PET-OMat-S (machine-learned potential) gives BiLa₃Se₂ [P3̄m1] (pressurized to 1.5 GPa) a volume of 30.4 Å³ per atom.

PET-OMat-S+D3(BJ) (machine-learned potential) gives C₈H₂₄Ga₂N₂ [P2₁/c] a volume of 8.9 Å³ per atom.